First-principles data

Formula, System, Theory, Remark, Result
polar o-phase (Pca21) HfO2 (101) film with 8 layers of metal ions and vacuum on both sides, "uncapped film with its in-plane lattice relaxed, polar direction c, areas of the unrelaxed cut, sides named by that cut's polarization", r²SCAN on r²SCAN+rVV10 geometries, "not checked against measurements; the film left that phase as it relaxed, and what it became depends on the search", "excess energy per surface area (mean of both faces, relative to the crystal) 1.253 J/m²; energy relative to the bulk monoclinic (P21/c) phase 417.4 meV per cation; vacuum level at the polarization's positive face minus that at its negative face -0.01 eV"
polar o-phase (Pca21) ZrO2 (111) film with 2 layers of metal ions and vacuum on both sides, "polar axis ∥ c, double-sided H2O adsorption at 4 per 46 Å² per face", HSE06 on r²SCAN+rVV10 geometries, not checked against measurements; includes the effect of the field from its faces' net charge, "excess energy per surface area (mean of both faces, relative to the crystal and free H2O at 0 K) -0.192 J/m²; energy relative to the bulk monoclinic (P21/c) phase and free H2O at 0 K -74.7 meV per cation"
polar o-phase (Pca21) Hf0.5Zr0.5O2 (101) film with 4 layers of metal ions and vacuum on both sides, "[001] polar axis, Hf and Zr on alternating atomic planes, pristine surfaces", HSE06 on r²SCAN+rVV10 geometries, not checked against measurements; includes the effect of the field from its faces' net charge, "excess energy per surface area (mean of both faces, relative to the crystal) 1.690 J/m²; energy relative to the bulk monoclinic (P21/c) phase 1037.2 meV per cation"
"unsupported w-AlN(0001) film (P6_3mc, 6 cation layers)", "2 each of Cl⁻ and H⁺ adsorbed on the positive and negative surfaces, respectively, per 2×2 cell of 33 Å²", r²SCAN on r²SCAN+rVV10 geometries, not checked against measurements; includes the effect of the field from its faces' net charge, "excess energy per surface area (mean of both faces, relative to the crystal and free HCl at 0 K) 0.921 J/m²; energy relative to the bulk wurtzite (P63mc) phase and free HCl at 0 K 159.7 meV per cation; energy change from the bare film (per pair of charges put on the faces, taking up HCl, negative if favorable) -6.052 eV"